DFT results

DFT (PBEsol) predicts that O3 Si1 Zn1 [Ibam] (ε<sub>biax</sub> = +2% in the (100) plane, all other strains zero) has an average nearest-neighbor distance ⟨d<sub>NN</sub>⟩ of 1.711 Å, a shortest Si–X distance (X in the first shell) of 1.643 Å and a maximum distance from Si to its first-shell neighbors of 1.657 Å. DFT (PBEsol) gives Fe2P-type Mn<sub>2</sub>P [P-62m] (constrained to the Ru<sub>2</sub>P lattice) an average nearest-neighbor distance ⟨d<sub>NN</sub>⟩ of 2.349 Å and a mean radius of the first coordination shell around the manganese site of 2.611 Å. DFT (PBE) predicts that B2 CoAl [Pm-3m] (ε<sub>biax</sub> = +2% in the (001) plane, all other strains zero) has an average nearest-neighbor distance ⟨d<sub>NN</sub>⟩ of 2.502 Å, a shortest Co–X distance (X in the first shell) of 2.502 Å and a maximum distance from Co to its first-shell neighbors of 2.502 Å. DFT (PBEsol) predicts that Ge1 O4 Te1 [Cmmm] (constrained to the SnTeO<sub>4</sub> lattice) has an average nearest-neighbor distance ⟨d<sub>NN</sub>⟩ of 2.047 Å and a Ge-site bond length averaged over the 6 nearest neighbours of 2.031 Å. DFT (PBE) gives Al2 Cl1 P1 [R-3m] (constrained to the In<sub>2</sub>PCl lattice) an average nearest-neighbor distance ⟨d<sub>NN</sub>⟩ of 2.836 Å and an Al-site bond length averaged over the 3 nearest neighbours of 2.691 Å. DFT (PBEsol) gives C1 Fe1 V1 [P3m1] (under uniaxial strain of +1.6% in the [0001] direction, other dimensions fixed) an average nearest-neighbor distance ⟨d<sub>NN</sub>⟩ of 1.934 Å, a shortest C–X distance (X in the first shell) of 1.902 Å and a maximum distance from C to its first-shell neighbors of 1.999 Å. DFT (PBE) gives Zn<sub>2</sub>SiO<sub>4</sub>-II (ε<sub>biax</sub> = -3% in the (001) plane, all other strains zero) an average nearest-neighbor distance ⟨d<sub>NN</sub>⟩ of 1.730 Å, a shortest O–X distance (X in the first shell) of 1.641 Å and a maximum distance from O to its first-shell neighbors of 1.641 Å. DFT (PBE) predicts that a two-dimensional structure of Bi1 Ge1 Sb1 Te4 (uniaxial strain ε<sub>xx</sub> = +1.5%, x ∥ shortest lattice vector) has an average nearest-neighbor distance ⟨d<sub>NN</sub>⟩ of 3.022 Å, a thickness excluding van der Waals radii of 10.91 Å, a shortest Bi–X distance (X in the first shell) of 3.057 Å, a maximum distance from Bi to its first-shell neighbors of 3.289 Å and a transverse in-plane strain ε<sub>trans</sub> of -0.328 %. DFT (r2SCAN) predicts that Li2 O6 Te1 Ti1 [R3] (constrained to the Li<sub>2</sub>ZrTeO<sub>6</sub> lattice) has an average nearest-neighbor distance ⟨d<sub>NN</sub>⟩ of 1.950 Å and a Ti-site bond length averaged over the 6 nearest neighbours of 2.011 Å. DFT (PBEsol) gives Te8 Ti1 W1 [P422] (constrained to the HfWTe<sub>8</sub> lattice) an average nearest-neighbor distance ⟨d<sub>NN</sub>⟩ of 2.824 Å and a Ti-site bond length averaged over the 8 nearest neighbours of 2.866 Å. DFT (PBE) predicts that a two-dimensional structure of S2 Sn1 (uniaxially strained by +1.6% along a shortest lattice vector, transverse dimensions unchanged) has an average nearest-neighbor distance ⟨d<sub>NN</sub>⟩ of 2.592 Å, a thickness excluding van der Waals radii of 2.939 Å, a shortest S–X distance (X in the first shell) of 2.592 Å and a maximum distance from S to its first-shell neighbors of 2.613 Å. DFT (PBE) predicts that Mn1 Se4 Y2 [Fd-3m] (constrained to the Y<sub>2</sub>ZnSe<sub>4</sub> lattice) has an average nearest-neighbor distance ⟨d<sub>NN</sub>⟩ of 2.634 Å and a Mn-site bond length averaged over the 4 nearest neighbours of 2.545 Å. DFT (PBEsol) gives Al5 V2 [P4/mbm] (ε<sub>biax</sub> = +1% in the (001) plane, all other strains zero) an average nearest-neighbor distance ⟨d<sub>NN</sub>⟩ of 2.678 Å, a shortest Al–X distance (X in the first shell) of 2.658 Å and a maximum distance from Al to its first-shell neighbors of 2.946 Å. DFT (PBEsol) predicts that low cristobalite (SiO<sub>2</sub>) (under uniaxial strain of +2% in the [001] direction, other dimensions fixed) has an average nearest-neighbor distance ⟨d<sub>NN</sub>⟩ of 1.619 Å, a shortest O–X distance (X in the first shell) of 1.619 Å and a maximum distance from O to its first-shell neighbors of 1.620 Å. r2SCAN+D3(BJ) predicts that ordered GaTe<sub>0.25</sub>Se<sub>0.75</sub> [P2/m] (ε<sub>biax</sub> = +4.5% in the (001) plane, all other strains zero) has an average nearest-neighbor distance ⟨d<sub>NN</sub>⟩ of 2.499 Å, a shortest Te–X distance (X in the first shell) of 2.666 Å and a maximum distance from Te to its first-shell neighbors of 2.691 Å. DFT (PBE) gives As1 Ga1 [P6<sub>3</sub>mc] (constrained to the InAs lattice) an average nearest-neighbor distance ⟨d<sub>NN</sub>⟩ of 2.676 Å and a Ga-site bond length averaged over the 4 nearest neighbours of 2.680 Å.